Task: estimate the r2SCAN result for an In atom (neighbours O at 2.05, 2.14, 2.15 and 2.44 Å; H at 1.81 Å; nearest metal Zn at 3.11 Å; 1.81 Å from the defect) at an O vacancy holding one H (charge 0; as H on metal; the missing O was bonded to 2 In and 1 Zn; nearest metals In at 1.9 Å, In at 2.2 Å, Zn at 2.4 Å, Ga at 3.4 Å and Ga at 3.6 Å) in amorphous InGaZnO4 (remark: not checked against measurements; a learned potential made the glass; it may ionize in a larger cell; this method's Ga and In couplings were 30 to 70% too small in two measured radicals; the isotropic part lacks core polarization; this form is never the stable one in HSE06).
Answer: ¹¹⁵In hyperfine tensor average (Axx + Ayy + Azz)/3 1332 MHz, smallest-magnitude principal value of the ¹¹⁵In hyperfine tensor 1296 MHz, A_mid(¹¹⁵In) (hyperfine principal value of intermediate magnitude) 1297 MHz and A_max(¹¹⁵In) (hyperfine principal value of largest magnitude) 1403 MHz